DFT results

Formula & Space group & Case & Functional & Result \\
\hline
MoKrI$_{3}$ & P6$_{3}$/mmc & double counting: following, kelvin: 600 & PBEsol+DMFT at 600 K & magnetic ions' share of the states at the poorer edge of the gap by DMFT, taken as 0 if there is no gap or a wide band sets it 0.0 % \\
manganese boride (Mn$_{3}$B$_{10}$) & C2/m & u: 7.1, double counting: fixed, kelvin: 600 & PBEsol+DMFT at 600 K with U = 7.1 eV and a fixed double counting & magnetic ions' share of the states at the poorer edge of the gap by DMFT, taken as 0 if there is no gap or a wide band sets it 0.0 % \\
manganese beryllium silicide (Mn$_{7}$Be$_{4}$Si$_{10}$) & I4/mmm & double counting: fixed, kelvin: 600 & PBEsol+DMFT at 600 K with a fixed double counting & magnetic ions' share of the states at the poorer edge of the gap by DMFT, taken as 0 if there is no gap or a wide band sets it 0.0 %; mean lasting moment of the Mn atoms by DMFT 0.3 μB \\
NiMnF4 & I41md & double counting: following, kelvin: 600 & PBEsol+DMFT at 600 K & magnetic ions' share of the states at the poorer edge of the gap by DMFT, taken as 0 if there is no gap or a wide band sets it 0.0 % \\
CrSbS3 & Pnma & double counting: following, kelvin: 600 & PBEsol+DMFT at 600 K & magnetic ions' share of the states at the poorer edge of the gap by DMFT, taken as 0 if there is no gap or a wide band sets it 47 % \\
L12 VPt$_{3}$ & - & double counting: fixed, kelvin: 600 & PBEsol+DMFT at 600 K with a fixed double counting & magnetic ions' share of the states at the poorer edge of the gap by DMFT, taken as 0 if there is no gap or a wide band sets it 0.0 % \\
nickel manganese telluride (NiMnTe$_{2}$) & P$\bar{3}$m1 & double counting: fixed, kelvin: 600 & PBEsol+DMFT at 600 K with a fixed double counting & magnetic ions' share of the states at the poorer edge of the gap by DMFT, taken as 0 if there is no gap or a wide band sets it 0.0 % \\
titanium manganese hydride (Ti$_{6}$Mn$_{7}$H$_{3}$) & R32 & double counting: fixed, kelvin: 600 & PBEsol+DMFT at 600 K with a fixed double counting & magnetic ions' share of the states at the poorer edge of the gap by DMFT, taken as 0 if there is no gap or a wide band sets it 0.0 % \\
ThMnCo$_{4}$ intermetallic & P$\bar{6}$m2 & double counting: fixed, kelvin: 600 & PBEsol+DMFT at 600 K with a fixed double counting & magnetic ions' share of the states at the poorer edge of the gap by DMFT, taken as 0 if there is no gap or a wide band sets it 0.0 % \\
Nb$_{5}$Ga$_{3}$ intermetallic & I4/mcm & double counting: fixed, kelvin: 600 & PBEsol+DMFT at 600 K with a fixed double counting & magnetic ions' share of the states at the poorer edge of the gap by DMFT, taken as 0 if there is no gap or a wide band sets it 0.0 % \\
TaMnBe intermetallic & Cmcm & double counting: fixed, kelvin: 600 & PBEsol+DMFT at 600 K with a fixed double counting & magnetic ions' share of the states at the poorer edge of the gap by DMFT, taken as 0 if there is no gap or a wide band sets it 0.0 %; mean lasting moment of the Mn atoms by DMFT 0.4 μB \\
Co(OH)$_{2}$ & C2/m & double counting: following, kelvin: 600 & PBEsol+DMFT at 600 K & magnetic ions' share of the states at the poorer edge of the gap by DMFT, taken as 0 if there is no gap or a wide band sets it 0.0 %; mean lasting moment of the Co atoms by DMFT 2.9 μB \\